First-principles data

ScRh3Ge2 in P63/mmc by r2SCAN -> A({0001})/A$_{total}$ from the Wulff construction 7 %
AlNb$_{3}$C$_{2}$ in P6$_{3}$/mmc by r2SCAN -> A({0001})/A$_{total}$ from the Wulff construction 16.5 %
NiAs-type ZrTe by r2SCAN+rVV10 -> A({0001})/A$_{total}$ from the Wulff construction 2.3 %
La$_{2}$NaSe$_{3}$ in P$\bar{3}$m1 by r2SCAN+rVV10 -> A({0001})/A$_{total}$ from the Wulff construction 14.3 %
Au$_{5}$Mg in P$\bar{6}$2m by r2SCAN -> A({0001})/A$_{total}$ from the Wulff construction 18.1 %
GaBiO$_{2}$ in P6$_{3}$/mmc by r2SCAN -> A({0001})/A$_{total}$ from the Wulff construction 0.0 %
GaSc$_{2}$S in P6$_{3}$/mmc by r2SCAN+rVV10 -> A({0001})/A$_{total}$ from the Wulff construction 0.0 %
Nb$_{3}$Se$_{4}$ in P6$_{3}$/m by r2SCAN -> A({0001})/A$_{total}$ from the Wulff construction 0.0 %
In$_{9}$Ir$_{2}$Cs in P6/mmm by r2SCAN+rVV10 -> A({0001})/A$_{total}$ from the Wulff construction 1.3 %
Cu$_{2}$Pd$_{3}$Sr in P6/mmm by r2SCAN -> A({0001})/A$_{total}$ from the Wulff construction 4.2 %
Sc3GeN2 in P63/mmc by r2SCAN -> A({0001})/A$_{total}$ from the Wulff construction 1.8 %
TbPt2Sn in P63/mmc by r2SCAN -> A({0001})/A$_{total}$ from the Wulff construction 0.3 %
Pt$_{6}$BaB$_{4}$ in P$\bar{3}$m1 by r2SCAN -> A({0001})/A$_{total}$ from the Wulff construction 5.5 %
Al$_{5}$Mg$_{3}$Sr$_{4}$ in P6$_{3}$/mmc by r2SCAN+rVV10 -> A({0001})/A$_{total}$ from the Wulff construction 12.3 %
Y2ZrN3 in P-3m1 by r2SCAN -> A({0001})/A$_{total}$ from the Wulff construction 0.0 %
Ta3Te4 in P63/m by r2SCAN -> A({0001})/A$_{total}$ from the Wulff construction 0.0 %